a-SiO2 with an OH site density of 4.1 sites/nm², reaction Mo(CO)6 → Mo(CO)5* + CO at a full inhibitor layer of 1,3-dimethylimidazol-2-ylidene (bound by IMe + H* → C5H9N2*; 0.7 per nm²), in-plane cell area 1.45 nm², pressure of the gas 10 Pa
functional: transition-state theory on HSE06-D3(BJ)//r²SCAN+rVV10
remark: not checked against measurements; an unconfirmed saddle; one patch of a glass that a learned potential made; the slab has a lower form; with estimated vibrations
Arrhenius activation energy for reaction from the adsorbed state (250 °C): 1.14 eV
log k (base 10, k in s⁻¹) for the surface reaction from the adsorbed state at 250 °C: 1.4
decadic logarithm of the reverse reaction rate constant, k in s⁻¹, at 250 °C: 3.9
log10 of the probability of reaction per gas-surface collision at 250 °C: -9.7

amorphous phase of In-Ga-Zn-O with 5:1:6 cation stoichiometry, Zn atom (bonded to 4 O; to 5 O without the defect; 2.27 Å from the defect) at an O vacancy (charge 0; the missing O was bonded to 2 In, 1 Ga and 1 Zn; nearest metals Ga at 1.6 Å, In at 1.8 Å, Zn at 2.3 Å, In at 2.7 Å and In at 3.5 Å)
functional: DFT (r2SCAN)
remark: not checked against measurements; a learned potential made the glass; with the core hole its sign may differ
initial-state ΔBE(Zn 1s) vs. the Zn mean in the defect-free film: 0.53 eV
Zn 1s binding energy shift without final-state effects, relative to the same atom in the absence of the defect: 0.80 eV

gas-phase negative ion formation via e⁻ + WFCl5 → WFCl4⁻ + Cl
functional: r²SCAN-D4//ωB97X-D3(BJ)
remark: not checked against measurements
thermodynamic energy threshold E_thr at 0 K: -0.35 eV

the reaction IrCl(CO)* → Ir(CO)* + Cl* on Ir(111)
functional: r²SCAN+rVV10//rev-vdW-DF2
remark: the same calculation in rev-vdW-DF2 missed its lab check
Ea from the adsorbed reactant: 0.76 eV

pre-reactive complex for the protonolysis reaction SnCl2 + N2H4 → Sn(NH2NH)Cl + HCl in the gas phase, spin singlet
functional: r²SCAN-D4//ωB97X-D3(BJ)
remark: not checked against measurements
enthalpy relative to the separated reactants at 298 K: -105.7 kJ mol⁻¹

pristine TiO2-terminated (001) facet of SrTiO3 in its tetragonal phase, etch step *Ti + *OH + HCl(g) → *Ti-Cl + H2O(g) (HCl turning OH into H2O, with its Cl going to Ti; once the site has reacted with 1 HCl), surface area of 1.21 nm² per cell
functional: rev-vdW-DF2//r²SCAN+rVV10
remark: not checked against measurements; a barrierless path may exist; the barrier may be largely the molecule's release from another site
activation barrier relative to the adsorbed state: 0.39 eV
transition-state energy relative to the separated reactants: -0.42 eV
reverse barrier from the adsorbed products: 0.44 eV

amorphous phase of InGaZnO4 (3 K/ps quench), Zn atom (neighbours O at 2.00, 2.03, 2.05 and 2.23 Å; H at 1.79 Å; nearest metal In at 2.93 Å; 1.79 Å from the defect) at interstitial H (charge -1; as H on metal; nearest metals Zn at 1.8 Å, In at 1.9 Å, Zn at 2.5 Å, In at 3.4 Å and Zn at 3.5 Å)
functional: LAK ΔSCF on r²SCAN geometries
remark: not checked against measurements; a learned potential made the glass; usually not the lowest form at this charge; includes a lasting rearrangement of the glass; without the cell's charged background, about 0.2 eV higher per unit of positive charge
Zn 2p core-level shift (CLS) from the mean Zn binding energy in the pristine film: 0.08 eV

wurtzite GaN, N-site S, net charge +1 e
functional: DFT (r2SCAN)
on-site force constant of S along the softest direction: 16.4 eV/Å²
intermediate principal value of the onsite force-constant tensor Φii of the sulfur atom: 16.4 eV/Å²
on-site IFC of S (stiffest axis): 16.6 eV/Å²